{"compound": "WRh3", "space_group": "P63/mmc", "method": "DFT-r2SCAN", "remark": "doubtful", "density of states N(E) averaged over approximately E_F ± 0.2 eV [states/eV per atom]": 0.734}
{"compound": "Pd7Tl", "space_group": "I4/mmm, No. 139", "method": "DFT-r2SCAN", "volume [Å3/atom]": 15.7}